{"formula": "bare NiAl(110)", "case": "full inhibitor layer of butanethiol (bound by BuSH → C4H9S* + ½ H2), 0.92 nm² cell, 6.5 molecules per nm²", "xc": "r2SCAN+rVV10", "mean length of the S-Ni bonds to the surface [Å]": 2.26, "mean length of the S-Al bonds to the surface [Å]": 2.51, "mean Bader charge of a molecule's largest adsorbed fragment [e]": -0.69, "change in the cell's dipole moment from the uninhibited surface (positive if its positive end points outward) [e Å]": 1.14}
{"formula": "amorphous HfO2 with 6.7 OH per 100 Å² of surface", "case": "reaction O-H* + Hf(NMe2)4 → O-Hf(NMe2)3* + HNMe2 (Hf(NMe2)4 = tetrakis(dimethylamido)hafnium) at a full inhibitor layer of butyltrihydroxysilane (bound by Si(nBu)(OH)3 + OH* → SiC4H11O3* + H2O; 4.2 per nm²), less one molecule per cell,, 1.19 nm² periodic slab model", "xc": "r2SCAN+rVV10", "remark": "one patch of a glass that a learned potential made; the inhibitors move aside, over an unknown barrier; the reference layer relaxed to a lower form", "Bader charge of the reacting O atom at the transition state [e]": -1.33, "Bader charge of the reacting H atom at the transition state [e]": 0.54, "Bader charge of the reacting Hf atom at the transition state [e]": 2.45, "Bader charge of the reacting N atom at the transition state [e]": -1.26}
{"formula": "bare W(110)", "case": "reaction Hf(NMe2)4 → Hf(NMe2)3* + NMe2* (Hf(NMe2)4 = tetrakis(dimethylamido)hafnium) at a full inhibitor layer of hexanethiol (bound by HexSH → C6H13S* + ½ H2; 6.1 per nm²), 1.48 nm² cell, gas at 10 Pa", "xc": "transition-state theory on optB88-vdW//r2SCAN+rVV10", "remark": "not checked against measurements; from a constrained structure, not a true saddle; the inhibitors move aside, over an unknown barrier; with estimated vibrations", "log10 of the rate constant of the reaction from the adsorbed state in s⁻¹ (250 °C)": -119.4}
{"formula": "amorphous SiO2 with 4.1 OH per 100 Å² of surface", "case": "reaction O-H* + RuCpEt(CO)2 → O-RuEt(CO)2* + CpH (RuCpEt(CO)2 = dicarbonyl(cyclopentadienyl)(ethyl)ruthenium) at a full inhibitor layer of acetic acid (bound by AcOH + OH* → C2H3O2* + H2O; 3.4 per nm²), 1.45 nm² periodic slab model", "xc": "r2SCAN+rVV10", "remark": "one patch of a glass that a learned potential made; the slab has a lower form", "reacting H-C distance at the transition state [Å]": 1.39, "reacting Ru-O distance at the transition state [Å]": 2.52, "reacting O-H distance at the transition state [Å]": 1.26, "reacting Ru-C distance at the transition state (shortest of 5) [Å]": 2.49, "reacting Ru-C distance at the transition state (longest of 5) [Å]": 3.56}
{"formula": "bare Mo(110)", "case": "Mo(CO)6 adsorbed on a full inhibitor layer of diethyl sulfide (bound by Et2S → C2H5S* + C2H5*; 2.6 per nm²), 1.54 nm² cell", "xc": "transition-state theory on r2SCAN+rVV10", "remark": "not checked against measurements; with estimated vibrations", "Arrhenius activation energy of molecular desorption (250 °C) [eV]": 0.50, "log10 of the prefactor of molecular desorption in s⁻¹ (250 °C)": 16.4, "log10 of the rate constant of molecular desorption in s⁻¹ (150 °C)": 10.4, "log10 of the rate constant of molecular desorption in s⁻¹ (250 °C)": 11.6, "log10 of the rate constant of molecular desorption in s⁻¹ (350 °C)": 12.3}
{"formula": "bare copper(111)", "case": "reaction TiBr4 → TiBr3* + Br* at a full inhibitor layer of aniline (bound by aniline → C6H6N* + ½ H2; 5.4 per nm²), less one molecule per cell,, 1.48 nm² periodic slab model", "xc": "r2SCAN+rVV10", "remark": "not checked against measurements; an inhibitor lifts off the surface, over an unknown barrier; from a constrained structure, not a true saddle; includes a rearrangement of the surface; the inhibitors move aside, over an unknown barrier; the top may be a constrained point on the way into the layer", "transition-state energy (relative to the separated reactants) [eV]": 0.00, "shift of the transition-state energy by the inhibitor (inhibited less uninhibited surface, each at its best site) [eV]": 1.84}
{"formula": "bare TiN(100) surface", "case": "inhibitor layer of iodoethane (bound by EtI → C2H5* + I*), 0.6 molecules per nm² in a 1.78 nm² surface cell", "xc": "r2SCAN+rVV10", "remark": "its electronic state is in doubt", "work function [eV]": 3.80}
{"formula": "amorphous Al2O3 with 7.2 OH per 100 Å² of surface", "case": "reaction O-H* + SiMe2(C2H4CF3)(NMe2) → O-SiMe2(C2H4CF3)* + HNMe2 (SiMe2(C2H4CF3)(NMe2) = (dimethylamino)dimethyl(3,3,3-trifluoropropyl)silane), surface cell area 1.11 nm², p = 10 Pa", "xc": "transition-state theory on ωB97M-V//r2SCAN+rVV10", "remark": "r2SCAN+rVV10 missed its lab check on sticking probabilities; a higher saddle may lie on the way; one patch of a glass that a learned potential made; the saddle covers only part of the step; the slab has a lower form", "log10 of the reverse rate constant in s⁻¹ (250 °C)": -3.0}
{"formula": "bare cubic TaN(100), distorted", "case": "reaction MoCl5 → MoCl4* + Cl* at a full inhibitor layer of 3-hexyne (bound by hexyne → C6H9* + ½ H2; 3.2 per nm²), 1.54 nm² cell, gas at 10 Pa", "xc": "transition-state theory on optB88-vdW//r2SCAN+rVV10", "remark": "not checked against measurements; each molecule is taken to wait as the bound ion; from a constrained structure, not a true saddle; its electronic state is in doubt; the adsorbed precursor is ionized, so this holds only at about one per cell; the ideal slab's distortion is peculiar to this cell; the inhibitors move aside, over an unknown barrier; the product can fall back, so it assumes a further step that takes 1 s; the top may be a constrained point on the way into the layer; with estimated vibrations", "log10 of the net rate per site in s⁻¹, ignoring competing reactions (250 °C)": -19.7, "log10 of the net rate per site in s⁻¹, ignoring competing reactions (400 °C)": -17.0, "log10 of the net rate per site in s⁻¹, ignoring competing reactions (550 °C)": -16.8}
{"formula": "amorphous Si3N4 with 4.3 NH2 and 4.3 NH per nm²", "case": "reaction [C2H3O2]* + MoCp2H2 → H* + [C2H3O2]MoH(C5H5)2 (MoCp2H2 = bis(cyclopentadienyl)dihydridomolybdenum) at a full inhibitor layer of acetic acid (bound by AcOH + NH2* → C2H3O2* + NH3; 4.3 per nm²), less one molecule per cell,, 1.16 nm² cell", "xc": "optB88-vdW//r2SCAN+rVV10", "remark": "not checked against measurements; its edge-sharing tetrahedra may be unusually reactive; one patch of a glass that a learned potential made; the slab has a lower form", "reaction energy (from the separated reactants to the adsorbed products) [eV]": 0.15, "reaction energy (from the separated reactants to the separated products) [eV]": 1.38}
{"formula": "amorphous MoO3 with 4.1 OH per nm² (a model of molybdenum's native oxide), carrying the product of O-H* + Ru(EtCp)(NC4H4) → O-Ru(EtCp)* + pyrrole", "case": "reaction Ru(EtCp)* + H2 → RuH(EtCp)* + H* (with that H on an atom that held the fragment), surface cell area 1.46 nm², p = 10 Pa", "xc": "transition-state theory on HSE06-D3(BJ)//r2SCAN+rVV10", "remark": "not checked against measurements; from a constrained structure, not a true saddle; one patch of a glass that a learned potential made; the precursor's own reaction is doubtful; with estimated vibrations", "Arrhenius activation energy of the reaction from the adsorbed state (250 °C) [eV]": 0.75, "log10 of the rate constant of the reaction from the adsorbed state in s⁻¹ (250 °C)": 3.7, "log10 of the reverse rate constant in s⁻¹ (250 °C)": 1.8, "log10 of the forward rate per site in s⁻¹, ignoring the reverse reaction (250 °C)": -3.3}
{"formula": "amorphous WO3 with 4.1 OH per nm² (a model of tungsten's native oxide), carrying the product of O-H* + Ru(dmbd)(CO)3 → O-Ru(CO)3(dmbd·H)*", "case": "reaction Ru(CO)3(dmbd·H)* + H2 → Ru(CO)2(dmbd·H)(H2)* + CO, 1.46 nm² cell", "xc": "optB88-vdW//r2SCAN+rVV10", "remark": "not checked against measurements; one patch of a glass that a learned potential made", "reaction energy (from the separated reactants to the adsorbed products) [eV]": 0.80, "reaction energy (from the separated reactants to the separated products) [eV]": 1.05, "desorption energy of the gaseous product [eV]": 0.25}
{"formula": "bare Ru(0001)", "case": "tetrakis(dimethylamido)hafnium adsorbed on a full inhibitor layer of 1-hexene (bound by BuCHCH2 → C6H11* + ½ H2; 4.4 per nm²), 1.57 nm² cell", "xc": "optB88-vdW//r2SCAN+rVV10", "remark": "not checked against measurements", "molecular adsorption energy (negative if bound) [eV]": -0.96}
{"formula": "GaN(0001) surface terminated by OH on three quarters of the top Ga and by H2O on the remaining quarter", "case": "reaction O-H* + MoO2Cl2 → O-MoO2Cl* + HCl, 1.05 nm² periodic slab model", "xc": "r2SCAN+rVV10", "remark": "not checked against measurements; other bonds change too; the polar slab has an unscreened field; the slab has a lower form", "reaction energy (from the separated reactants to the adsorbed products) [eV]": -0.80, "reaction energy (from the separated reactants to the separated products) [eV]": -0.38, "desorption energy of the gaseous product [eV]": 0.42}
{"formula": "Si(100)-(2×1), with one NH2 and one H on each dimer, and every NH2 on the same side of the row versus amorphous SiO2 with 4.1 OH per nm²", "case": "initial uptake of HfCl4 with no inhibitor, precursor gas at 10 Pa", "xc": "transition-state theory on r2SCAN+rVV10 (no better than guessing on published processes)", "remark": "this method missed its lab check on sticking probabilities; first steps on ideal surfaces, not a film's selectivity; one patch of a glass that a learned potential made; the limits are for a further step that takes 1 s or no time; the slab has a lower form; this approach missed its lab check on selectivity; uptake on nitrided Si is rough", "lower limit of log10 of the uptake rate on nitrided Si over that on SiO2 (250 °C)": -1.6, "upper limit of log10 of the uptake rate on nitrided Si over that on SiO2 (250 °C)": 0.0}
{"formula": "bare platinum(111)", "case": "reaction C5H4N* + H2O → pyridine + OH* at a full inhibitor layer of pyridine (bound by pyridine → C5H4N* + ½ H2; 4.2 per nm²), 1.67 nm² periodic slab model", "xc": "r2SCAN+rVV10", "remark": "this method missed its lab check on layers' densities and losses", "activation barrier (from the adsorbed state) [eV]": 1.64, "transition-state energy (relative to the separated reactants) [eV]": 1.32, "reaction energy (from the separated reactants to the adsorbed products) [eV]": 0.88, "reaction energy (from the separated reactants to the separated products) [eV]": 1.62, "desorption energy of the gaseous product [eV]": 0.74}